Relaxed structures from a DFT study of the reaction Si-N-H* + AlMe3 → Si-N-AlMe2* + CH4 (next cycle's ligand exchange; following N-H* + SiCl4 → N-SiCl3* + HCl and then N-SiCl3* + NH3 → N-SiCl2(NH2)* + HCl and then N-SiCl2(NH2)* + NH3 → N-SiCl(NH2)2* + HCl and then N-SiCl(NH2)2* + NH3 → N-Si(NH2)3* + HCl; the grafted Si is bonded to one NH of the surface) on β-Si3N4(0001) with 6.0 NH2 and 6.0 NH per nm²

They can include metastable forms, forms that only their symmetry keeps from distorting, and reference structures, such as a clean host or a free molecule. Many lattices were held, and may come from another functional. Learned potentials proposed many of the starting structures, and made any amorphous part.

A slab (1 Al, 3 C, 59 H, 72 N and 46 Si atoms), relaxed in r2SCAN+rVV10 with the first 60 atoms held:
181
Lattice="13.1581 0 0 -6.5791 11.3953 0 0 0 27.5" pbc="T T F"
H 10.907 0.976 6
H 6.859 1.361 6
H 1.971 1.461 6
H 4.328 4.775 6
H 0.28 5.159 6
H 8.55 5.26 6
H -2.251 8.573 6
H 6.859 8.958 6
H 1.971 9.058 6
H 4.546 1.866 6.36
H -0.657 2.727 6.36
H 9.268 3.005 6.359
H -2.033 5.664 6.36
H 5.922 6.525 6.36
H 2.69 6.803 6.359
H 4.546 9.463 6.36
H -0.657 10.323 6.36
H -3.89 10.602 6.359
N 8.772 0 7.197
Si 10.487 0.212 7.197
Si 7.731 1.378 7.197
Si 1.52 2.207 7.197
N -0.203 2.392 7.197
N 4.609 2.426 7.197
N 8.752 2.779 7.197
N 2.193 3.798 7.197
Si 3.908 4.011 7.197
Si 1.152 5.177 7.197
Si 8.099 6.006 7.197
N -1.97 6.225 7.197
N 6.376 6.19 7.197
N 2.173 6.577 7.197
N -4.386 7.597 7.197
Si -2.672 7.809 7.197
Si 7.731 8.975 7.197
Si 1.52 9.804 7.197
N -0.203 9.989 7.197
N 4.609 10.023 7.197
N -4.406 10.375 7.197
N 4.386 0 8.649
N 10.985 1.02 8.649
N 1.97 1.372 8.649
N 6.782 1.406 8.649
Si 5.059 1.591 8.649
Si -1.152 2.42 8.649
Si 9.251 3.586 8.649
N -2.193 3.798 8.649
N 4.406 4.818 8.649
N 0.203 5.205 8.649
N 8.549 5.171 8.649
Si -1.52 5.39 8.649
Si 5.427 6.218 8.649
Si 2.672 7.384 8.649
N 4.386 7.597 8.649
N -2.173 8.617 8.649
N 1.97 8.969 8.649
N 6.782 9.003 8.649
Si 5.059 9.188 8.649
Si -1.152 10.017 8.649
Si -3.908 11.183 8.649
Si 10.493 0.201 10.106
Si 7.738 1.387 10.101
Si 1.503 2.207 10.104
N -0.222 2.39 10.098
N 4.617 2.414 10.093
N 8.761 2.79 10.094
N 2.191 3.799 10.131
Si 3.913 3.998 10.1
Si 1.159 5.189 10.102
Si 8.087 6.01 10.099
N -1.961 6.211 10.096
N 6.362 6.19 10.092
N 2.182 6.59 10.094
N -4.384 7.599 10.13
Si -2.663 7.798 10.102
Si 7.739 8.989 10.101
Si 1.504 9.802 10.103
N -0.219 9.989 10.092
N 4.619 10.01 10.096
N -4.4 10.391 10.094
N 2.193 11.392 10.134
Si 9.247 3.606 11.547
Si -1.169 10.013 11.548
N 4.381 0.005 11.638
N 10.986 0.998 11.567
N 1.945 1.377 11.559
N 6.797 1.422 11.554
Si 5.077 1.588 11.554
Si -1.165 2.402 11.562
N 4.413 4.798 11.553
N 0.217 5.226 11.56
N 8.537 5.181 11.553
Si -1.504 5.386 11.558
Si 5.418 6.203 11.551
Si 2.673 7.401 11.55
N 4.39 7.596 11.644
N -2.164 8.6 11.556
N 1.94 8.966 11.562
N 6.8 9.016 11.556
Si 5.081 9.183 11.553
Si -3.915 11.202 11.555
N -2.192 3.798 11.654
N -0.16 2.423 12.948
N 4.569 2.448 12.937
N 8.739 2.734 12.927
N -2.024 6.249 12.939
N 6.426 6.228 12.929
N 2.207 6.507 12.94
N -0.166 10.05 12.925
N 4.565 10.051 12.927
N -4.402 10.326 12.937
Si 10.472 0.217 13.038
Si 7.715 1.367 13.024
Si 1.539 2.205 13.028
Si 3.905 4.016 13.017
Si 1.152 5.155 13.019
Si 8.118 6.013 13.015
Si -2.68 7.828 13.02
Si 7.727 8.966 13.023
Si 1.523 9.819 13.02
N 8.767 0.004 13.185
N 2.197 3.795 13.18
N -4.383 7.6 13.187
H 4.166 1.816 13.629
H -0.479 3.135 13.607
H -2.454 5.615 13.614
H 3.018 6.363 13.553
H 6.085 6.908 13.61
H -3.656 10.299 13.632
H -0.509 10.74 13.595
H 9.434 2.817 13.661
H 4.277 9.424 13.675
H 1.881 7.893 14.153
N 6.744 1.306 14.44
N 2.106 1.385 14.434
N 4.344 4.943 14.395
N 0.154 5.11 14.423
N 8.656 5.174 14.434
N -2.205 8.721 14.423
N 1.935 8.888 14.405
N 6.723 8.906 14.422
N 10.975 0.935 14.523
H 11.878 1.392 14.545
H 5.316 5.19 14.517
H -0.561 5.812 14.549
H -1.214 8.913 14.5
H 1.777 0.443 14.601
H 6.095 2.052 14.64
H 8.239 4.266 14.592
H 6.11 9.686 14.614
H 10.298 1.413 15.1
H 7.205 0.932 15.262
H 2.088 1.939 15.282
H 3.913 4.695 15.276
H 0.573 4.794 15.286
H 8.576 5.741 15.271
H -2.584 8.367 15.293
H 7.159 8.562 15.267
H 5.161 7.134 15.919
Si 2.253 9.263 16.026
H 4.145 10.651 16.093
H 1.497 7.057 16.226
H 0.171 10.412 16.29
H 2.331 4.47 16.374
N 3.78 9.805 16.527
N 1.142 10.448 16.565
H 4.513 9.127 16.68
N 2.012 7.672 16.859
H 5.769 5.863 16.966
C 5.183 6.793 16.96
C 2.552 4.698 17.427
H 5.768 7.522 17.539
H 1.26 10.873 17.473
H 1.381 7.827 17.646
H 3.172 3.868 17.791
Al 3.396 6.476 17.776
H 1.597 4.615 17.965
C 3.229 7.105 19.639
H 3.456 8.176 19.728
H 2.228 6.955 20.066
H 3.924 6.591 20.313

A slab (1 Al, 3 C, 59 H, 72 N and 46 Si atoms), relaxed in r2SCAN+rVV10 with the first 60 atoms held:
181
Lattice="13.1581 0 0 -6.5791 11.3953 0 0 0 27.5" pbc="T T F"
H 10.907 0.976 6
H 6.859 1.361 6
H 1.971 1.461 6
H 4.328 4.775 6
H 0.28 5.159 6
H 8.55 5.26 6
H -2.251 8.573 6
H 6.859 8.958 6
H 1.971 9.058 6
H 4.546 1.866 6.36
H -0.657 2.727 6.36
H 9.268 3.005 6.359
H -2.033 5.664 6.36
H 5.922 6.525 6.36
H 2.69 6.803 6.359
H 4.546 9.463 6.36
H -0.657 10.323 6.36
H -3.89 10.602 6.359
N 8.772 0 7.197
Si 10.487 0.212 7.197
Si 7.731 1.378 7.197
Si 1.52 2.207 7.197
N -0.203 2.392 7.197
N 4.609 2.426 7.197
N 8.752 2.779 7.197
N 2.193 3.798 7.197
Si 3.908 4.011 7.197
Si 1.152 5.177 7.197
Si 8.099 6.006 7.197
N -1.97 6.225 7.197
N 6.376 6.19 7.197
N 2.173 6.577 7.197
N -4.386 7.597 7.197
Si -2.672 7.809 7.197
Si 7.731 8.975 7.197
Si 1.52 9.804 7.197
N -0.203 9.989 7.197
N 4.609 10.023 7.197
N -4.406 10.375 7.197
N 4.386 0 8.649
N 10.985 1.02 8.649
N 1.97 1.372 8.649
N 6.782 1.406 8.649
Si 5.059 1.591 8.649
Si -1.152 2.42 8.649
Si 9.251 3.586 8.649
N -2.193 3.798 8.649
N 4.406 4.818 8.649
N 0.203 5.205 8.649
N 8.549 5.171 8.649
Si -1.52 5.39 8.649
Si 5.427 6.218 8.649
Si 2.672 7.384 8.649
N 4.386 7.597 8.649
N -2.173 8.617 8.649
N 1.97 8.969 8.649
N 6.782 9.003 8.649
Si 5.059 9.188 8.649
Si -1.152 10.017 8.649
Si -3.908 11.183 8.649
N 8.77 -0.001 10.13
Si 10.49 0.202 10.103
Si 7.738 1.39 10.103
Si 1.504 2.208 10.103
N -0.22 2.392 10.095
N 4.622 2.416 10.096
N 8.758 2.793 10.095
N 2.198 3.799 10.136
Si 3.918 3.999 10.101
Si 1.16 5.188 10.1
Si 8.087 6.004 10.103
N -1.961 6.208 10.096
N 6.361 6.19 10.094
N 2.184 6.589 10.097
N -4.385 7.594 10.129
Si -2.663 7.795 10.1
Si 7.739 8.984 10.099
Si 1.507 9.803 10.106
N -0.217 9.989 10.087
N 4.619 10.012 10.098
N -4.401 10.388 10.091
Si 5.417 6.222 11.549
N -2.165 8.6 11.55
Si -1.166 10.01 11.541
Si -3.91 11.202 11.546
N 4.383 0.003 11.626
N 10.982 1.003 11.555
N 1.948 1.375 11.555
N 6.798 1.425 11.56
Si 5.081 1.581 11.553
Si -1.168 2.403 11.556
Si 9.24 3.594 11.563
N 4.427 4.798 11.567
N 0.215 5.199 11.551
N 8.518 5.168 11.562
Si -1.505 5.378 11.557
Si 2.667 7.406 11.557
N 4.387 7.604 11.645
N 1.949 8.976 11.563
N 6.801 9.012 11.555
Si 5.079 9.192 11.561
N 10.96 3.794 11.651
N -0.161 2.405 12.938
N 4.55 2.427 12.944
N 8.748 2.718 12.946
N -2.013 6.247 12.937
N 6.413 6.265 12.949
N 2.196 6.469 12.906
N -0.165 10.048 12.906
N 4.588 10.062 12.941
N -4.389 10.33 12.93
Si 10.485 0.228 13.029
Si 7.726 1.347 13.029
Si 1.528 2.183 13.029
Si 3.876 3.994 12.996
Si 1.139 5.136 13.016
Si 8.121 6.013 13.022
Si -2.67 7.824 13.015
Si 7.746 8.971 13.008
Si 1.522 9.816 13.038
N 2.19 3.777 13.189
N -4.376 7.598 13.166
N 2.206 11.387 13.184
H 6.155 7.057 13.549
H 4.081 1.784 13.587
H 9.51 2.666 13.625
H -0.516 3.059 13.635
H -2.444 5.62 13.618
H -3.632 10.287 13.614
H -0.514 10.701 13.607
H 4.36 9.48 13.747
H 2.722 6.663 13.759
H 5.35 5.35 14.109
H 1.364 7.961 14.157
N 10.904 1.138 14.435
N 6.737 1.24 14.434
N 2.107 1.368 14.43
N 0.153 5.082 14.421
N 8.662 5.176 14.427
N -2.223 8.727 14.417
N 1.799 8.849 14.412
N 6.773 8.883 14.426
H 8.379 4.209 14.527
N 4.578 4.75 14.469
H -1.24 8.937 14.537
H 1.807 0.418 14.598
H 11.886 1.308 14.606
H 6.005 1.91 14.603
H -0.565 5.774 14.58
H 6.105 9.611 14.636
H 5.099 3.969 14.878
H 10.443 0.801 15.271
H 7.196 0.932 15.281
H 2.141 1.917 15.28
H 0.554 4.709 15.269
H 8.523 5.683 15.293
H -2.637 8.395 15.279
H 7.284 8.608 15.256
H 1.753 6.445 15.904
Si 2.577 8.557 15.921
N 2.68 6.851 16.027
N 4.178 9.18 16.058
Al 3.915 5.509 16.23
H 6.225 6.699 16.156
H 4.924 8.505 16.159
H 2.089 3.695 16.6
H 4.314 9.95 16.697
H 3.673 2.982 16.891
C 5.679 6.111 16.909
H 0.669 9.577 16.891
C 3.081 3.898 17.029
N 1.653 9.445 17.075
H 6.326 5.256 17.15
H 5.619 6.722 17.818
H 2.924 4.002 18.11
H 1.812 9.306 18.063
H 2.879 7.078 18.776
H 4 8.314 19.387
C 3.335 7.499 19.673
H 3.911 6.728 20.185
H 2.561 7.875 20.342

A slab (1 Al, 3 C, 59 H, 72 N and 46 Si atoms), relaxed in r2SCAN+rVV10 with the first 60 atoms held:
181
Lattice="13.1581 0 0 -6.5791 11.3953 0 0 0 27.5" pbc="T T F"
H 10.907 0.976 6
H 6.859 1.361 6
H 1.971 1.461 6
H 4.328 4.775 6
H 0.28 5.159 6
H 8.55 5.26 6
H -2.251 8.573 6
H 6.859 8.958 6
H 1.971 9.058 6
H 4.546 1.866 6.36
H -0.657 2.727 6.36
H 9.268 3.005 6.359
H -2.033 5.664 6.36
H 5.922 6.525 6.36
H 2.69 6.803 6.359
H 4.546 9.463 6.36
H -0.657 10.323 6.36
H -3.89 10.602 6.359
N 8.772 0 7.197
Si 10.487 0.212 7.197
Si 7.731 1.378 7.197
Si 1.52 2.207 7.197
N -0.203 2.392 7.197
N 4.609 2.426 7.197
N 8.752 2.779 7.197
N 2.193 3.798 7.197
Si 3.908 4.011 7.197
Si 1.152 5.177 7.197
Si 8.099 6.006 7.197
N -1.97 6.225 7.197
N 6.376 6.19 7.197
N 2.173 6.577 7.197
N -4.386 7.597 7.197
Si -2.672 7.809 7.197
Si 7.731 8.975 7.197
Si 1.52 9.804 7.197
N -0.203 9.989 7.197
N 4.609 10.023 7.197
N -4.406 10.375 7.197
N 4.386 0 8.649
N 10.985 1.02 8.649
N 1.97 1.372 8.649
N 6.782 1.406 8.649
Si 5.059 1.591 8.649
Si -1.152 2.42 8.649
Si 9.251 3.586 8.649
N -2.193 3.798 8.649
N 4.406 4.818 8.649
N 0.203 5.205 8.649
N 8.549 5.171 8.649
Si -1.52 5.39 8.649
Si 5.427 6.218 8.649
Si 2.672 7.384 8.649
N 4.386 7.597 8.649
N -2.173 8.617 8.649
N 1.97 8.969 8.649
N 6.782 9.003 8.649
Si 5.059 9.188 8.649
Si -1.152 10.017 8.649
Si -3.908 11.183 8.649
Si 10.491 0.202 10.102
Si 7.737 1.385 10.103
Si 1.505 2.207 10.103
N -0.22 2.392 10.096
N 4.62 2.413 10.097
N 8.758 2.789 10.093
N 2.194 3.798 10.131
Si 3.915 3.997 10.102
Si 1.158 5.187 10.101
Si 8.087 6.009 10.1
N -1.963 6.212 10.094
N 6.361 6.191 10.095
N 2.182 6.59 10.091
N -4.384 7.598 10.129
Si -2.664 7.799 10.103
Si 7.741 8.986 10.099
Si 1.505 9.802 10.106
N -0.22 9.987 10.093
N 4.619 10.011 10.094
N -4.4 10.39 10.094
N 2.193 11.392 10.129
Si 9.242 3.604 11.548
Si 2.669 7.403 11.547
Si 5.081 9.185 11.549
N 4.384 0.002 11.645
N 10.986 1.005 11.555
N 1.949 1.373 11.556
N 6.799 1.412 11.558
Si 5.081 1.586 11.56
Si -1.165 2.408 11.558
N 4.413 4.8 11.558
N 0.211 5.215 11.552
N 8.535 5.18 11.552
Si -1.509 5.387 11.556
Si 5.42 6.204 11.557
N -2.169 8.601 11.557
N 1.948 8.972 11.563
N 6.798 9.008 11.553
Si -1.163 10.008 11.555
Si -3.912 11.198 11.556
N 10.961 3.798 11.652
N 4.389 7.597 11.657
N -0.156 2.426 12.941
N 4.581 2.452 12.947
N 8.728 2.729 12.923
N 6.426 6.21 12.941
N -2.02 6.254 12.936
N 2.192 6.49 12.916
N -0.157 10.029 12.93
N 4.583 10.067 12.922
N -4.407 10.322 12.938
Si 10.474 0.23 13.024
Si 7.717 1.354 13.031
Si 1.539 2.2 13.023
Si 3.9 4.014 13.015
Si 1.14 5.141 13.011
Si 8.124 6.003 13.021
Si -2.681 7.828 13.023
Si 7.724 8.96 13.017
Si 1.534 9.813 13.038
N 8.777 -0.001 13.181
N 2.197 3.788 13.172
N 8.769 7.596 13.187
H 4.169 1.818 13.634
H -0.477 3.122 13.617
H -2.415 5.62 13.631
H 2.977 6.39 13.559
H 6.08 6.872 13.635
H -3.649 10.277 13.622
H -0.513 10.681 13.629
H 9.377 2.878 13.686
H 4.272 9.432 13.65
H 1.695 7.894 14.128
N 2.108 1.378 14.428
N 4.334 4.921 14.436
N 0.149 5.092 14.423
N 8.679 5.162 14.428
N -2.239 8.729 14.427
N 1.936 8.857 14.401
N 6.716 8.936 14.438
N 10.998 0.946 14.503
N 6.761 1.276 14.456
H 11.939 1.324 14.501
H -0.5 5.859 14.543
H 1.811 0.424 14.578
H 8.229 4.277 14.622
H 5.33 5.066 14.565
H -1.256 8.922 14.571
H 6.225 9.806 14.619
H 6.094 2.001 14.673
H 10.377 1.565 15.005
H 7.215 0.895 15.277
H 2.063 1.918 15.283
H 3.932 4.537 15.286
H 0.673 4.945 15.278
H 8.647 5.738 15.263
H -2.686 8.425 15.282
H 7.228 8.648 15.266
H 3.915 6.871 15.372
H 4.857 8.188 15.451
N 4.071 7.725 15.924
H 3.583 10.965 15.859
Si 2.617 8.793 15.955
H 6.775 6.154 16.166
N 3.054 10.348 16.475
N 1.572 7.914 16.979
C 6.724 6.645 17.147
H 7.346 7.549 17.095
H 0.633 8.257 17.115
H 2.827 5.306 17.321
H 3.375 10.441 17.429
H 4.337 4.425 17.568
Al 4.829 6.986 17.648
H 1.921 7.491 17.827
C 3.77 5.311 17.885
H 7.219 5.971 17.858
H 5.12 9.324 18.74
H 3.497 5.129 18.932
C 4.574 8.408 19.003
H 3.534 8.701 19.196
H 4.979 8.084 19.97

A slab (1 Al, 3 C, 59 H, 72 N and 46 Si atoms), relaxed in r2SCAN+rVV10 with the first 60 atoms held:
181
Lattice="13.1581 0 0 -6.5791 11.3953 0 0 0 27.5" pbc="T T F"
H 10.907 0.976 6
H 6.859 1.361 6
H 1.971 1.461 6
H 4.328 4.775 6
H 0.28 5.159 6
H 8.55 5.26 6
H -2.251 8.573 6
H 6.859 8.958 6
H 1.971 9.058 6
H 4.546 1.866 6.36
H -0.657 2.727 6.36
H 9.268 3.005 6.359
H -2.033 5.664 6.36
H 5.922 6.525 6.36
H 2.69 6.803 6.359
H 4.546 9.463 6.36
H -0.657 10.323 6.36
H -3.89 10.602 6.359
N 8.772 0 7.197
Si 10.487 0.212 7.197
Si 7.731 1.378 7.197
Si 1.52 2.207 7.197
N -0.203 2.392 7.197
N 4.609 2.426 7.197
N 8.752 2.779 7.197
N 2.193 3.798 7.197
Si 3.908 4.011 7.197
Si 1.152 5.177 7.197
Si 8.099 6.006 7.197
N -1.97 6.225 7.197
N 6.376 6.19 7.197
N 2.173 6.577 7.197
N -4.386 7.597 7.197
Si -2.672 7.809 7.197
Si 7.731 8.975 7.197
Si 1.52 9.804 7.197
N -0.203 9.989 7.197
N 4.609 10.023 7.197
N -4.406 10.375 7.197
N 4.386 0 8.649
N 10.985 1.02 8.649
N 1.97 1.372 8.649
N 6.782 1.406 8.649
Si 5.059 1.591 8.649
Si -1.152 2.42 8.649
Si 9.251 3.586 8.649
N -2.193 3.798 8.649
N 4.406 4.818 8.649
N 0.203 5.205 8.649
N 8.549 5.171 8.649
Si -1.52 5.39 8.649
Si 5.427 6.218 8.649
Si 2.672 7.384 8.649
N 4.386 7.597 8.649
N -2.173 8.617 8.649
N 1.97 8.969 8.649
N 6.782 9.003 8.649
Si 5.059 9.188 8.649
Si -1.152 10.017 8.649
Si -3.908 11.183 8.649
Si 10.492 0.202 10.104
Si 7.738 1.386 10.104
Si 1.504 2.207 10.104
N -0.222 2.39 10.097
N 4.623 2.415 10.098
N 8.759 2.789 10.094
N 2.193 3.797 10.129
Si 3.914 3.997 10.102
Si 1.159 5.187 10.098
Si 8.086 6.008 10.101
N -1.964 6.211 10.093
N 6.36 6.191 10.095
N 2.183 6.589 10.092
N -4.384 7.597 10.129
Si -2.664 7.799 10.101
Si 7.741 8.986 10.099
Si 1.505 9.801 10.105
N -0.218 9.989 10.092
N 4.618 10.01 10.095
N -4.398 10.389 10.093
N 2.194 11.391 10.134
N 0.211 5.217 11.546
N 4.387 0.006 11.642
N 10.984 1.003 11.56
N 1.95 1.373 11.556
N 6.802 1.414 11.562
Si 5.083 1.59 11.562
Si -1.166 2.406 11.56
Si 9.241 3.602 11.551
N 4.412 4.802 11.558
N 8.528 5.175 11.555
Si -1.509 5.386 11.554
Si 5.417 6.207 11.555
Si 2.668 7.398 11.551
N -2.167 8.604 11.551
N 1.943 8.966 11.564
N 6.797 9.008 11.552
Si 5.079 9.185 11.552
Si -1.163 10.011 11.551
Si -3.909 11.2 11.553
N 10.96 3.797 11.653
N 4.386 7.597 11.653
N -0.159 2.422 12.943
N 8.732 2.726 12.93
N 6.42 6.221 12.941
N -2.028 6.256 12.929
N 2.191 6.49 12.928
N -0.159 10.036 12.928
N 4.586 10.065 12.927
N -4.398 10.322 12.933
Si 10.477 0.227 13.033
Si 7.719 1.35 13.036
Si 1.538 2.197 13.025
N 4.581 2.455 12.95
Si 3.897 4.018 13.016
Si 1.135 5.137 13.008
Si 8.117 6.008 13.018
Si -2.683 7.832 13.015
Si 7.733 8.961 13.009
Si 1.53 9.804 13.035
N 2.196 3.787 13.169
N 8.771 7.595 13.176
N 2.198 11.385 13.195
H 4.158 1.821 13.631
H -0.462 3.151 13.596
H -2.43 5.622 13.62
H 2.992 6.365 13.553
H 6.083 6.899 13.624
H -3.644 10.273 13.62
H -0.505 10.708 13.613
H 9.425 2.818 13.665
H 4.31 9.446 13.684
H 1.782 7.87 14.162
N 2.111 1.384 14.433
N 4.323 4.938 14.435
N 0.107 5.06 14.381
N 8.665 5.174 14.432
N -2.241 8.746 14.411
N 1.944 8.854 14.408
N 6.742 8.938 14.438
N 10.976 0.984 14.5
N 6.76 1.27 14.457
H 11.863 1.47 14.508
H 5.314 5.131 14.531
H -0.562 5.807 14.501
H -1.254 8.957 14.493
H 1.809 0.432 14.585
H 8.255 4.27 14.627
H 6.197 9.785 14.554
H 6.078 1.98 14.674
H 10.289 1.437 15.086
H 7.174 0.837 15.272
H 2.052 1.931 15.285
H 3.963 4.511 15.283
H 0.563 4.852 15.261
H 8.684 5.746 15.267
H -2.576 8.348 15.281
H 7.307 8.779 15.266
H 3.115 6.815 15.834
H 4.263 10.742 15.877
H -0.306 7.479 15.967
Si 2.54 9.113 15.976
H 4.871 9.214 16.059
H 2.113 4.277 16.232
N 4.073 9.809 16.243
N 2.794 7.428 16.59
H 0.452 9.847 16.802
H -1.114 6.223 16.894
N 1.438 10.063 16.86
C -0.378 7.036 16.968
C 1.9 4.526 17.281
H 3.567 7.454 17.256
H 1.127 3.819 17.61
H -0.817 7.797 17.626
Al 1.382 6.423 17.659
H 2.805 4.265 17.847
H 1.684 10.374 17.789
C 1.805 7.009 19.497
H 1.737 8.098 19.613
H 2.81 6.718 19.83
H 1.109 6.583 20.231

A slab (1 Al, 3 C, 59 H, 72 N and 46 Si atoms), relaxed in r2SCAN+rVV10 with the first 60 atoms held:
181
Lattice="13.1581 0 0 -6.5791 11.3953 0 0 0 27.5" pbc="T T F"
H 10.907 0.976 6
H 6.859 1.361 6
H 1.971 1.461 6
H 4.328 4.775 6
H 0.28 5.159 6
H 8.55 5.26 6
H -2.251 8.573 6
H 6.859 8.958 6
H 1.971 9.058 6
H 4.546 1.866 6.36
H -0.657 2.727 6.36
H 9.268 3.005 6.359
H -2.033 5.664 6.36
H 5.922 6.525 6.36
H 2.69 6.803 6.359
H 4.546 9.463 6.36
H -0.657 10.323 6.36
H -3.89 10.602 6.359
N 8.772 0 7.197
Si 10.487 0.212 7.197
Si 7.731 1.378 7.197
Si 1.52 2.207 7.197
N -0.203 2.392 7.197
N 4.609 2.426 7.197
N 8.752 2.779 7.197
N 2.193 3.798 7.197
Si 3.908 4.011 7.197
Si 1.152 5.177 7.197
Si 8.099 6.006 7.197
N -1.97 6.225 7.197
N 6.376 6.19 7.197
N 2.173 6.577 7.197
N -4.386 7.597 7.197
Si -2.672 7.809 7.197
Si 7.731 8.975 7.197
Si 1.52 9.804 7.197
N -0.203 9.989 7.197
N 4.609 10.023 7.197
N -4.406 10.375 7.197
N 4.386 0 8.649
N 10.985 1.02 8.649
N 1.97 1.372 8.649
N 6.782 1.406 8.649
Si 5.059 1.591 8.649
Si -1.152 2.42 8.649
Si 9.251 3.586 8.649
N -2.193 3.798 8.649
N 4.406 4.818 8.649
N 0.203 5.205 8.649
N 8.549 5.171 8.649
Si -1.52 5.39 8.649
Si 5.427 6.218 8.649
Si 2.672 7.384 8.649
N 4.386 7.597 8.649
N -2.173 8.617 8.649
N 1.97 8.969 8.649
N 6.782 9.003 8.649
Si 5.059 9.188 8.649
Si -1.152 10.017 8.649
Si -3.908 11.183 8.649
Si 10.491 0.201 10.102
Si 7.738 1.387 10.102
Si 1.504 2.207 10.103
N -0.221 2.391 10.097
N 4.618 2.414 10.094
N 8.761 2.79 10.094
N 2.192 3.798 10.131
Si 3.913 3.998 10.102
Si 1.159 5.189 10.101
Si 8.086 6.009 10.1
N -1.961 6.211 10.095
N 6.361 6.189 10.095
N 2.181 6.59 10.094
N -4.384 7.598 10.129
Si -2.663 7.798 10.102
Si 7.74 8.987 10.1
Si 1.503 9.801 10.106
N -0.22 9.989 10.093
N 4.618 10.011 10.092
N -4.4 10.391 10.094
N 2.193 11.391 10.13
Si 9.246 3.606 11.55
Si 5.08 9.179 11.544
N 4.383 0.006 11.639
N 10.987 1 11.559
N 1.946 1.376 11.557
N 6.797 1.42 11.554
Si 5.079 1.59 11.557
Si -1.164 2.404 11.561
N 4.411 4.798 11.556
N 0.217 5.221 11.558
N 8.535 5.18 11.554
Si -1.503 5.386 11.557
Si 5.416 6.203 11.555
Si 2.667 7.4 11.554
N 4.387 7.595 11.645
N -2.167 8.6 11.555
N 1.938 8.967 11.567
N 6.798 9.012 11.554
Si -1.17 10.011 11.551
Si -3.913 11.202 11.554
N -2.193 3.798 11.653
N -0.161 2.417 12.948
N 4.578 2.454 12.941
N 8.738 2.731 12.927
N 6.424 6.223 12.936
N -2.016 6.252 12.938
N 2.197 6.508 12.941
N -0.171 10.038 12.931
N 4.562 10.049 12.916
N -4.4 10.32 12.933
Si 10.463 0.217 13.019
Si 7.714 1.364 13.027
Si 1.538 2.202 13.026
Si 3.902 4.018 13.022
Si 1.148 5.153 13.018
Si 8.117 6.009 13.018
Si -2.678 7.827 13.021
Si 7.729 8.96 13.016
Si 1.516 9.815 13.029
N 8.764 0.001 13.168
N 2.195 3.793 13.18
N -4.383 7.597 13.185
H 4.183 1.82 13.637
H -0.484 3.119 13.616
H -2.426 5.618 13.624
H 2.992 6.389 13.576
H 6.075 6.885 13.628
H 4.226 9.406 13.628
H -3.647 10.286 13.622
H -0.517 10.715 13.613
H 9.416 2.831 13.674
H 1.876 7.911 14.219
N 6.758 1.289 14.449
N 2.106 1.375 14.428
N 4.329 4.941 14.414
N 0.146 5.088 14.422
N 8.663 5.173 14.432
N -2.228 8.725 14.425
N 1.947 8.912 14.428
N 6.723 8.944 14.431
N 10.975 0.907 14.516
H 6.168 9.788 14.522
H 1.791 0.427 14.585
H 11.891 1.338 14.553
H 8.246 4.27 14.619
H 5.302 5.154 14.579
H -0.524 5.83 14.572
H -1.244 8.921 14.552
H 6.114 2.033 14.672
H 10.318 1.384 15.118
H 7.233 0.899 15.258
H 2.079 1.916 15.283
H 3.842 4.716 15.271
H 0.611 4.814 15.277
H 8.653 5.745 15.268
H -2.666 8.425 15.287
H 7.255 8.807 15.286
H 4.222 10.659 15.667
H 4.672 9.1 15.971
Si 2.361 9.264 16.035
N 4.028 9.835 16.27
H 1.578 7.115 16.629
H 0.433 10.487 16.589
N 1.439 10.605 16.6
N 2.328 7.756 16.845
H -6.046 10.546 17.048
H 11.559 1.553 17.393
H 1.715 11.01 17.487
H 9.859 1.26 17.736
H 6.816 8.942 17.738
H 2.55 7.727 17.83
C 6.644 10.017 17.892
C 10.878 1.003 18.057
Al 4.716 10.456 18.074
H -5.935 10.291 18.782
H 11 1.445 19.054
H 3.983 8.317 19.397
C 3.74 9.388 19.433
H 2.645 9.475 19.406
H 4.036 9.721 20.436
